{"compound": "Ba2MoN3", "space_group": "Cmce", "method": "r2SCAN", "ρ [g/cm^3]": 5.80, "ΔE vs. competing phases [meV/atom]": 32, "E_coh per atom [eV/atom]": 5.01, "density of states at the Fermi level [per eV per atom]": 0.37}
{"compound": "rock-salt ScP", "method": "r2SCAN+rVV10", "ρ [g/cm^3]": 3.38, "E_coh per atom [eV/atom]": 5.59, "density of states at the Fermi level [per eV per atom]": 0.105, "lab value": "density 3.364 g/cm³ (X-ray), cohesive energy 1062 kJ/mol (heats of formation)"}
{"compound": "V5As2Se4", "space_group": "Pnnm", "method": "r2SCAN+rVV10", "ρ [g/cm^3]": 6.06, "E_coh per atom [eV/atom]": 4.67, "density of states at the Fermi level [per eV per atom]": 0.356}
{"compound": "PtGa2Sn2", "space_group": "C2/c", "system": "ISPIN = 1", "method": "r2SCAN", "ρ [g/cm^3]": 9.03, "E_coh per atom [eV/atom]": 3.84, "density of states at the Fermi level [per eV per atom]": 0.353}
{"compound": "Sc3RhB2", "space_group": "Pmmm", "method": "r2SCAN", "ρ [g/cm^3]": 4.93, "ΔE vs. competing phases [meV/atom]": 77, "E_coh per atom [eV/atom]": 5.73, "density of states at the Fermi level [per eV per atom]": 0.41}
{"compound": "V8Si3O16", "space_group": "P-4m2", "method": "r2SCAN+U", "ρ [g/cm^3]": 4.45, "ΔE vs. competing phases [meV/atom]": 79}
{"compound": "SiTeSe", "space_group": "C2/m", "method": "r2SCAN+rVV10", "ρ [g/cm^3]": 4.09, "ΔE vs. competing phases [meV/atom]": 31, "E_coh per atom [eV/atom]": 3.59}
{"compound": "Co3Sn7", "space_group": "Im-3m", "method": "r2SCAN", "ρ [g/cm^3]": 8.69, "ΔE vs. competing phases [meV/atom]": 123, "E_coh per atom [eV/atom]": 3.58, "density of states at the Fermi level [per eV per atom]": 0.32}
{"compound": "AuTaWTe5", "space_group": "P-1", "method": "r2SCAN+rVV10", "ρ [g/cm^3]": 9.52, "ΔE vs. competing phases [meV/atom]": 54, "E_coh per atom [eV/atom]": 4.30, "density of states at the Fermi level [per eV per atom]": 0.39}
{"compound": "HgGaTeSeI", "space_group": "Cm", "method": "r2SCAN+rVV10", "ρ [g/cm^3]": 6.18, "E_coh per atom [eV/atom]": 2.45}
{"compound": "CaBi2ZrS6", "space_group": "C2/m", "method": "r2SCAN", "ρ [g/cm^3]": 4.59, "ΔE vs. competing phases [meV/atom]": 22, "E_coh per atom [eV/atom]": 4.23}
{"compound": "rhombohedral double perovskite Sr2CrOsO6", "method": "r2SCAN+U", "ρ [g/cm^3]": 7.16, "ΔE vs. competing phases [meV/atom]": -75}